Calculated properties

Crystal	Case	Method	Remark	Result
a-InGaZnO4	O atom (bonded to 2 Ga and 1 Zn; 3.41 Å from the defect) at an O vacancy holding one H (charge -1; as H on metal; the missing O was bonded to 3 In and 1 Zn; nearest metals Zn at 1.5 Å, Zn at 1.7 Å, Zn at 1.8 Å, Zn at 2.4 Å and Zn at 3.2 Å)	DFT (r2SCAN)	such values missed their lab check; a learned potential made the glass; metals trap two of the electrons, and in HSE06 such forms are almost never as stable as charge +1; includes a lasting rearrangement of the glass	¹⁷O quadrupolar coupling constant C_Q 3.61 MHz; asymmetry parameter of the nuclear quadrupole interaction 0.84
In-Ga-Zn oxide (amorphous, 2:1:1 metal atomic ratio)	O atom (bonded to 2 In and 1 Ga at 1.82 to 2.08 Å), defect-free, melt-quenched sample 4	LAK on r2SCAN geometries	such values missed their lab check; a learned potential made the glass	¹⁷O quadrupolar coupling constant C_Q 3.36 MHz
In-Ga-Zn oxide (amorphous, 2:2:1 metal atomic ratio)	O atom (bonded to 1 In and 2 Ga at 1.82 to 2.20 Å), defect-free, melt-quenched sample 1	HSE06 on r2SCAN geometries	such values missed their lab check; a learned potential made the glass	¹⁷O quadrupolar coupling constant C_Q 5.75 MHz
amorphous In-Zn oxide (In:Zn = 1:3)	O atom (bonded to 2 In and 2 Zn; 3.19 Å from the defect) at an O vacancy holding one H (charge +1; as H on metal; the missing O was bonded to 2 In and 1 Zn; nearest metals Zn at 1.8 Å, In at 2.1 Å, Zn at 2.7 Å, In at 2.7 Å and Zn at 2.9 Å)	LAK on r2SCAN geometries	such values missed their lab check; a learned potential made the glass; includes a lasting rearrangement of the glass; the sign means little, as η is near 1	¹⁷O quadrupolar coupling constant C_Q 1.60 MHz
a-In-Ga-O (cation ratio In:Ga = 1:1)	O atom (bonded to 2 In and 2 Ga; 2.60 Å from the defect) at interstitial H (charge -1; as H on metal; nearest metals Ga at 1.6 Å, In at 1.8 Å, Ga at 3.3 Å, In at 3.3 Å and In at 3.5 Å)	DFT (r2SCAN)	such values missed their lab check; a learned potential made the glass; usually not the lowest form at this charge; includes a lasting rearrangement of the glass	¹⁷O quadrupolar coupling constant C_Q 2.01 MHz; asymmetry parameter of the nuclear quadrupole interaction 0.62
In-Ga-Zn oxide (amorphous, 3:1:2 metal atomic ratio)	O atom (bonded to 1 Ga and 2 Zn; to 1 In, 1 Ga and 1 Zn without the defect; 3.96 Å from the defect) at an O vacancy (charge +2; the missing O was bonded to 1 In, 1 Ga and 2 Zn; nearest metals Ga at 1.9 Å, In at 2.4 Å, Zn at 2.4 Å, Zn at 2.9 Å and Zn at 3.0 Å)	HSE06 on r2SCAN geometries	such values missed their lab check; a learned potential made the glass; includes a lasting rearrangement of the glass	¹⁷O quadrupolar coupling constant C_Q 3.45 MHz
In-Ga-Zn oxide (amorphous, 1:3:2 metal atomic ratio)	O atom (bonded to 1 In and 2 Zn; 3.47 Å from the defect) at an O vacancy holding one H (charge +1; as H on metal; the missing O was bonded to 1 In and 2 Ga; nearest metals Ga at 1.9 Å, Ga at 1.9 Å, In at 2.7 Å, Zn at 3.4 Å and In at 3.5 Å)	LAK on r2SCAN geometries	such values missed their lab check; a learned potential made the glass	¹⁷O quadrupolar coupling constant C_Q 5.90 MHz
In-Ga-Zn oxide (amorphous, 4:1:1 metal atomic ratio)	O atom (bonded to 1 In and 2 Ga at 1.85 to 2.13 Å), defect-free, melt-quenched sample 1	HSE06 on r2SCAN geometries	such values missed their lab check; a learned potential made the glass	¹⁷O quadrupolar coupling constant C_Q 5.58 MHz
amorphous In-Ga-Zn oxide (In:Ga:Zn = 1:1:2)	O atom (bonded to 1 Ga and 2 Zn at 1.83 to 1.97 Å), defect-free, quenched sample 2	DFT (r2SCAN)	such values missed their lab check; a learned potential made the glass	¹⁷O quadrupolar coupling constant C_Q 5.17 MHz; asymmetry parameter of the nuclear quadrupole interaction 0.03
a-Ga2O3	O atom (bonded to 3 Ga; 3.17 Å from the defect) at interstitial H (charge -1; as a hydroxyl; nearest metals Ga at 2.4 Å, Ga at 2.5 Å, Ga at 2.5 Å, Ga at 2.6 Å and Ga at 2.7 Å)	LAK on r2SCAN geometries	such values missed their lab check; a learned potential made the glass; metals trap two of the electrons, and in HSE06 such forms are almost never as stable as charge +1; includes a lasting rearrangement of the glass	¹⁷O quadrupolar coupling constant C_Q 4.76 MHz